We ran DFT-r2SCAN on LiMgHgIn (F-43m, no. 216) and found that its magnetic moment is 0.00 μB per atom. We ran DFT-r2SCAN on HfSn2 (P6_222, no. 180) and found that its magnetic moment is 0.00 μB per atom. When Zr3AsTe3 (P6_3/m, no. 176) is calculated with r2SCAN+rVV10, the magnetic moment is 0.00 μB per atom. We ran DFT-r2SCAN on LuNi2Si2 (I4/mmm) and found that its magnetic moment is 0.00 μB per atom. When Na2Sr3 (P6_3/mmc, no. 194) is calculated with DFT-r2SCAN, the magnetic moment is 0.00 μB per atom. We ran DFT-r2SCAN on ThP (Fm-3m) and found that its magnetic moment is 0.00 μB per atom. When NaTiSbO5 (Cc, no. 9) is calculated with DFT-r2SCAN, the magnetic moment is 0.00 μB per atom. When LiNd3SiSe4S3 (P6_3, no. 173) is calculated with r2SCAN+rVV10 (remark: 4f moments left out), the magnetic moment is 0.00 μB per atom. When brannerite-type MgV2O6 is calculated with DFT-r2SCAN, the magnetic moment is 0.00 μB per atom. We ran rev-vdW-DF2 on MgNH (P4/nmm, no. 129) and found that its magnetic moment is 0.00 μB per atom. We ran DFT-r2SCAN on ordered Hf0.5Zr0.5O2 (P2_1, no. 4) and found that its magnetic moment is 0.00 μB per atom. We ran DFT-PBEsol on Zr4RhCu (I422, no. 97) and found that its magnetic moment is 0.00 μB per atom. When KSn2As2 (P6_3/mmc, no. 194) is calculated with r2SCAN+rVV10, the magnetic moment is 0.00 μB per atom. We ran DFT-r2SCAN on Ta2V3Ga (P6_3/mmc, no. 194) and found that its magnetic moment is 0.00 μB per atom. We ran DFT-PBEsol on MgPb3 (Pm-3m, no. 221) and found that its magnetic moment is 0.00 μB per atom. We ran r2SCAN+rVV10 on NbNiIn (F-43m, no. 216) and found that its magnetic moment is 0.00 μB per atom.